{"formula": "a free-standing (011) film of 8 cation layers cut from polar orthorhombic (Pca21) HfO2", "case": "polar axis c, 1×2 cell, with 3 × (OH⁻ added on the positive face and H⁺ added on the negative face) per 74 Å² cell", "xc": "r²SCAN+rVV10", "remark": "not checked against measurements; it may have no barrier to the lower form; only metastable", "layer-resolved ECoN, cation layer 7 from the positive (P+) polar surface": 6.5, "layer-resolved ECoN, cation layer 8 from the positive (P+) polar surface": 5.3}
{"formula": "a free-standing (-101) film of 8 cation layers cut from monoclinic (P21/c) ZrO2", "case": "with 1 × (O added as a peroxide) on each face per 35 Å² cell", "xc": "r²SCAN+rVV10", "remark": "not checked against measurements", "ECN of cation layer 7 from the higher-vacuum-level face": 6.8, "ECN of cation layer 8 from the higher-vacuum-level face": 5.9}
{"formula": "unsupported 8-cation-layer Hf₀.₅Zr₀.₅O₂ (112) slab cleaved from the tetragonal P42/nmc phase", "case": "indexed with a = 3.6 Å, b = 3.6 Å, c = 5.2 Å, Hf and Zr on alternating planes, each surface with 1 NH in place of O per 37 Å²", "xc": "r²SCAN+rVV10", "remark": "not checked against measurements; it may have no barrier to the lower form; sensitive to the arrangement of H; only metastable", "ECN of cation layer 7 from the higher-vacuum-level face": 6.3, "ECN of cation layer 8 from the higher-vacuum-level face": 5.4}